Crystal, System, Method, Remark, Result
clean α-Al2O3(0001), "C atom (bonded to H and 2 C) of intact adsorbed hexafluoroacetylacetone (enol), adsorbed at an areal density of 0.73/nm²", r2SCAN+rVV10, "at best metastable, as a reacted form is lower; a bond of the surface opens", r(C-H) 1.08 Å; d_min(C–C) 1.34 Å; longest C–C bond length 1.50 Å; vertical offset Δz from the highest non-H atom of the pre-adsorption surface 2.2 Å
bare Mo(110), "C atom (in C8H13Pt; bonded to H and 2 C, and to 3 Mo of the surface; one of 2 alike) of the adsorbed product of the step Pt(MeCp)Me3 → Pt(MeCp)Me2* + Me*, coverage 0.89 per nm²", r2SCAN+rVV10, the product may have lower forms, r(C-H) 1.10 Å; d_min(C–C) 1.50 Å; longest C–C bond length 1.54 Å; closest C–Mo contact distance to the surface 2.38 Å; length of the longest bond from carbon to surface molybdenum 2.60 Å; vertical offset Δz from the highest non-H atom of the pre-adsorption surface 1.9 Å
gaseous methylsilane (SiH3Me), "C atom (bonded to 3 H and Si), isolated molecule", r2SCAN+rVV10, -, r(C-H) 1.09 Å; r(C-Si) 1.87 Å
low-cristobalite SiO2 (101) facet terminated by single silanols at 4.9/nm², "C atom (in C13H17HfO4; bonded to H, 2 C and Hf; C-C 1.41 to 1.42 Å, C-Hf 2.53 Å; one of 4 alike) of the adsorbed product of the step O-Hf(MeCp)2(OMe)* + O3 → O-Hf(MeCp)(OMe)(MeCpO3)* (earlier: Hf(MeCp)2Me(OMe) binds at O-H and loses Me as CH4), adsorbed at an areal density of 0.61/nm²", r2SCAN+rVV10, the product may have lower forms, r(C-H) 1.08 Å; vertical offset Δz from the highest non-H atom of the pre-adsorption surface 3.1 Å
Ru(0001) surface with a 1/4 ML p(2×2) oxygen adlayer in hcp hollow sites, "C atom (in C8H13Pt; bonded to 3 H and C) of the adsorbed product of the step Pt(MeCp)Me3 → Pt(MeCp)Me2* + Me*, adsorbed at an areal density of 0.99/nm²", r2SCAN+rVV10, the product may have lower forms, r(C-H) 1.09 Å; bonded C–C distance 1.49 Å; vertical offset Δz from the highest non-H atom of the pre-adsorption surface 4.3 Å
hydroxylated monoclinic HfO2 (-111) facet with 2.3 terminal OH and 2.3 μ-OH groups per nm², "C atom (in CH3; bonded to 3 H, and to O of the surface) of reacted CH2 (turned into CH3 (with H from the slab, on O)), adsorbed at an areal density of 0.76/nm²", r2SCAN+rVV10, other products may be lower, r(C-H) 1.10 Å; length of the C-O bond to the substrate 1.41 Å; vertical offset Δz from the highest non-H atom of the pre-adsorption surface 1.2 Å
amorphous InGaZnO4 surface at a coverage of 6.9 OH per nm², "C atom (in C4H10Al; bonded to 2 H, C and Al; C-C 1.53 Å, C-Al 1.97 Å) of reacted AlEt3 (split into C4H10Al (on O) and C2H5 (on Ga)), adsorbed at an areal density of 0.86/nm²", r2SCAN+rVV10, "one small patch, and a learned potential made the glass; the surface is metastable, as it has a lower form; other products may be lower", r(C-H) 1.10 Å; vertical offset Δz from the highest non-H atom of the pre-adsorption surface 1.5 Å
pristine NiAl (110) facet, "C atom (bonded to H and 2 C; one of 3 alike) of intact adsorbed pyridine, adsorbed at an areal density of 1.08/nm²", r2SCAN+rVV10, -, r(C-H) 1.08 Å; d_min(C–C) 1.38 Å; longest C–C bond length 1.39 Å; vertical offset Δz from the highest non-H atom of the pre-adsorption surface 4.4 Å
pristine TiN (100) facet, "C atom (bonded to 3 H and C) of intact adsorbed SiMe3(OEt), adsorbed at an areal density of 0.86/nm²", r2SCAN+rVV10, -, r(C-H) 1.09 Å; bonded C–C distance 1.51 Å; vertical offset Δz from the highest non-H atom of the pre-adsorption surface 3.3 Å
"hydroxylated wurtzite ZnO(0001), with 5.6 bridging OH per nm²", "C atom (in CH4InO; bonded to 3 H and In) of the adsorbed product of the step O-InMe2* + H2O → O-InMe(OH)* + CH4 (earlier: InMe3 binds at O-H and loses Me as CH4), coverage 0.92 per nm²", r2SCAN+rVV10, the slab has an unscreened polarization field; the product may have lower forms, r(C-H) 1.09 Å; r(C-In) 2.15 Å; vertical offset Δz from the highest non-H atom of the pre-adsorption surface 3.6 Å
bare AlN(10-10), "C atom (bonded to 3 H and C) of intact adsorbed EtSH, coverage 1.08 per nm²", r2SCAN+rVV10, "at best metastable, as a reacted form is lower", r(C-H) 1.09 Å; bonded C–C distance 1.52 Å; vertical offset Δz from the highest non-H atom of the pre-adsorption surface 3.5 Å
F-terminated Si(100)-(2×1) (one F per dimer atom), "C atom (in CH3; bonded to 3 H, and to Si of the surface) of reacted InMe3 (split into C2H6FIn (with F from the slab, with no bond to the surface) and CH3 (on Si)), adsorbed at an areal density of 0.85/nm²", r2SCAN+rVV10, other products may be lower, r(C-H) 1.09 Å; length of the C-Si bond to the substrate 1.88 Å; vertical offset Δz from the highest non-H atom of the pre-adsorption surface 0.3 Å
gaseous trimethoxy(propyl)silane (Si(nPr)(OMe)3), "C atom (bonded to 3 H and O; one of 3 alike), in the isolated-molecule limit", r2SCAN+rVV10, -, r(C-H) 1.09 Å; r(C-O) 1.42 Å
"clean (010)-oriented NiSi surface (Pnma convention, b shorter than a and c)", "C atom (bonded to 3 H and In; one of 2 alike) of intact adsorbed InMe3, adsorbed at an areal density of 0.89/nm²", r2SCAN+rVV10, "the thin slab distorts; the surface is metastable, as it has a lower form; partly dissociated, with a bond stretched by over 18%; at best metastable, as a reacted form is lower", r(C-H) 1.09 Å; r(C-In) 2.16 Å; vertical offset Δz from the highest non-H atom of the pre-adsorption surface 3.5 Å
adsorbate-free (111) surface of CoSi2 with Si/Co/Si as its top three atomic layers, "C atom (in C2H5; bonded to 3 H and C; one of 2 alike) of reacted AlEt3 (split into C2H5Al (on Co and Si) and 2 × C2H5 (on Si)), adsorbed at an areal density of 0.91/nm²", r2SCAN+rVV10, other products may be lower, r(C-H) 1.09 Å; bonded C–C distance 1.52 Å; vertical offset Δz from the highest non-H atom of the pre-adsorption surface 2.7 Å
β-Si3N4 (0001) with surface densities of 6.0 nm⁻² for NH2 and 6.0 nm⁻² for NH, "C atom (bonded to 3 H and C; one of 8 alike) of intact adsorbed Hf(OiPr)4, adsorbed at an areal density of 0.67/nm²", r2SCAN+rVV10, -, r(C-H) 1.09 Å; bonded C–C distance 1.52 Å; vertical offset Δz from the highest non-H atom of the pre-adsorption surface 6.0 Å
adsorbate-free W (110) facet, "C atom (in C6H5S; bonded to H and 2 C, and to W of the surface; C-C 1.44 to 1.47 Å, C-surface W 2.20 Å; one of 2 alike) of reacted PhSH (split into C6H5S (on W) and H (on W)), adsorbed at an areal density of 0.88/nm²", r2SCAN+rVV10, other products may be lower, r(C-H) 1.08 Å; vertical offset Δz from the highest non-H atom of the pre-adsorption surface 2.3 Å
(2×2)-O_fcc/Ir(111) at θ_O = 0.25, "C atom (in C4H10AlO; bonded to H, O and 2 C) of reacted AlMe2(OiPr) (split into C4H10AlO (on Ir and O) and CH3 (on O)), adsorbed at an areal density of 0.98/nm²", r2SCAN+rVV10, other products may be lower, r(C-H) 1.10 Å; r(C-O) 1.44 Å; d_min(C–C) 1.51 Å; longest C–C bond length 1.52 Å; vertical offset Δz from the highest non-H atom of the pre-adsorption surface 2.1 Å
clean cubic TaN(100) in a distorted geometry, "C atom (bonded to H and 2 C, and to Ta of the surface; C-C 1.40 to 1.43 Å, C-surface Ta 2.74 Å) of intact adsorbed aniline, adsorbed at an areal density of 0.65/nm²", r2SCAN+rVV10, "the thin slab distorts; the surface is metastable, as it has a lower form", r(C-H) 1.09 Å; vertical offset Δz from the highest non-H atom of the pre-adsorption surface 1.8 Å
adsorbate-free Rh (111) facet, "C atom (in CH3In; bonded to 3 H and In) of reacted InMe3 (split into CH3In (on Rh) and 2 × CH3 (on Rh)), adsorbed at an areal density of 1.01/nm²", r2SCAN+rVV10, other products may be lower, r(C-H) 1.09 Å; r(C-In) 2.15 Å; vertical offset Δz from the highest non-H atom of the pre-adsorption surface 4.3 Å
clean (-111)-oriented monoclinic ZrO2 surface, "C atom (in C3H9Si; bonded to 3 H and Si; one of 3 alike) of reacted SiMe3(NHSiMe3) (split into C3H9Si (on O) and C3H10NSi (on Zr)), adsorbed at an areal density of 0.75/nm²", r2SCAN+rVV10, other products may be lower, r(C-H) 1.09 Å; r(C-Si) 1.87 Å; vertical offset Δz from the highest non-H atom of the pre-adsorption surface 2.7 Å
pristine RuAl (110) facet, "C atom (bonded to H, 2 C and Ru; one of 4 alike) of intact adsorbed (benzene)(1,3-cyclohexadiene)ruthenium, adsorbed at an areal density of 1.00/nm²", r2SCAN+rVV10, "partly dissociated, with a bond stretched by over 18%; at best metastable, as a reacted form is lower", r(C-H) 1.08 Å; d_min(C–C) 1.42 Å; longest C–C bond length 1.44 Å; r(C-Ru) 2.28 Å; vertical offset Δz from the highest non-H atom of the pre-adsorption surface 3.2 Å
bare C54-TiSi2(001), "C atom (bonded to 3 H and C; 2.9 Å above the adsorbate-free surface's top heavy atom) of intact adsorbed acetone, coverage 0.64 per nm²", r2SCAN+rVV10, "the thin slab distorts; the surface is metastable, as it has a lower form", r(C-H) 1.09 Å; bonded C–C distance 1.52 Å
hydroxylated (0001) slab of hexagonal La2O3 (OH coverage: 10.0 nm⁻²), "C atom (in C2H5S; bonded to 3 H and C) of the adsorbed product of the step OH* + EtSH → SEt* + H2O, adsorbed at an areal density of 0.83/nm²", r2SCAN+rVV10, "one of several forms of this termination; the surface is metastable, as it has a lower form; the product may have lower forms", r(C-H) 1.09 Å; bonded C–C distance 1.52 Å; vertical offset Δz from the highest non-H atom of the pre-adsorption surface 2.6 Å